WPd3, film, in (100) orientation,, ~9 Å slab cut parallel to {0001} of the hexagonal parent structure, with Ni occupying the outermost Pd sites / HSE12s / E_vac − EF: 4.94 eV
delafossite YCuO2 (No. 166), substitutional hafnium impurity at the copper site, on 1 of 7 sublattice sites / HSE / calculated largest eigenvalue gap in the neighborhood of the Fermi level: 1.166 eV / calculated occupied-unoccupied gap: 1.166 eV / total spin magnetic moment of the cell: 1 Bohr magnetons / highest spin moment of any atom: 0.210 Bohr magnetons [observed: undoped YCuO2 (phase not stated): optical gap 3.5 eV]
Ta3VO10 (No. 1) / CHGNet 0.3.0 (machine-learned potential) / Hill shear modulus: 42.32 GPa / modulus of elasticity (Hill average): 109.9 GPa / frequency of the highest optical mode at Γ in the computed cell: 906.5 1/cm / ΔH_mix relative to Ta2O5 (C2/c) and V2O5 (C2/c): 6.572 meV/atom / νH: 0.298 / longitudinal acoustic velocity (polycrystalline average): 4.459 km s⁻¹
(100)-oriented SrAl2Te4 surface (No. 97), 12.3 Å slab / GGA-PBEsol / electron affinity: 3.74 eV
La2ZnO2 (No. 139), neutral oxygen vacancy, 25-atom supercell / SOGGA11 / average DOS within approximately ±0.4 eV of the Fermi level: 0.633 states/eV per atom
TaNbN (No. 11) / PET-OMAD-S (machine-learned potential) (remark: without LO-TO splitting) / maximum zone-center phonon frequency (no LO-TO splitting): 575 1/cm
MgRu4FeGa2 (P4/mmm) / AM05 (remark: not the ground state) / average DOS within approximately ±0.4 eV of the Fermi level: 0.877 states/eV per atom / spin polarisation in the vicinity of the Fermi level: 5.20 % / highest spin moment of any atom: 2.332 Bohr magnetons
ZrNbNO3 (No. 4) / MACE-MPA-0 (machine-learned potential) / lowest q = 0 optical phonon frequency ν_opt (minus sign if imaginary): 116.4 1/cm
SiO2 (No. 12) / TM / calculated largest eigenvalue gap in the neighborhood of the Fermi level: 5.668 eV / calculated occupied-unoccupied gap: 5.668 eV [observed: SiO2 (phase not stated): band gap 9.0 eV (300 K)]
(100)-oriented Sc2Te surface (No. 12), 22.5 Å slab / DFT-LDA / calculated band gap Eg: 0.00 eV
(001)-oriented Au3InSb2 surface (No. 139), 8.6 Å slab / GGA-PBEsol / surface energy: 0.32 J m⁻²
Ti2Te (No. 139), substitutional lead impurity at the titanium site, on 1 of 18 sublattice sites / r²SCAN / substitution energy: 2.17 eV
MgTi5Ni6 (No. 12) / GGA-PBEsol / average DOS within approximately ±0.4 eV of the Fermi level: 1.052 states/eV per atom
La3AuZn2, film, in (110) orientation,, ~8 Å thick, outermost Au replaced by Cu / r²SCAN / calculated band gap Eg: 0.00 eV
Ti4ZnAl11 (No. 99), substitutional cadmium impurity at the aluminum site (site 4 of 7), doped with 9.09% cadmium / r²SCAN / average DOS within approximately ±0.4 eV of the Fermi level: 0.384 states/eV per atom
(101)-oriented Ta5W surface (No. 123), 12.4 Å slab / r2SCAN+SOC (remark: doubtful: it includes the strain energy of another functional's geometry) / surface energy: 3.05 J m⁻²
(110)-oriented Ni3InAl2 surface (No. 123), 8.3 Å slab / r2SCAN+rVV10 (remark: doubtful: it includes the strain energy of another functional's geometry) / surface energy: 1.70 J m⁻²
PdNi2B (Cmcm), Ga substituting for B, 1 in 6 / BEEF-vdW / average DOS within approximately ±0.4 eV of the Fermi level: 0.793 states/eV per atom
CrFe2Al (No. 216) / GGA-PBEsol (remark: doubtful) / net magnetization: 0.67 μB per atom [observed: CrFe2Al (L21, Fm-3m): saturation moment per atom 0.417 μB (4.2 K)]
WTiO4 (P21) / WC / average DOS within approximately ±0.4 eV of the Fermi level: 0.375 states/eV per atom
A15 W / MS2 / average DOS within approximately ±0.4 eV of the Fermi level: 0.394 states/eV per atom
TiS2 (No. 186), two-dimensional structure, 2-layer-thick film / optPBE-vdW / cleavage energy: 0.36 J m⁻²
CrAl2 (No. 141) / r²SCAN / lattice parameter along the a axis: 3.848 angstrom / unit cell dimension c: 23.76 angstrom / ρ: 4.001 g/cm^3 / mean nearest-neighbour distance: 2.687 angstrom / shortest interatomic contact: 2.667 angstrom
(100)-oriented V2CoNi2Si4 surface (No. 107), 7.5 Å slab / r²SCAN (remark: doubtful) / E_vac − EF: 4.30 eV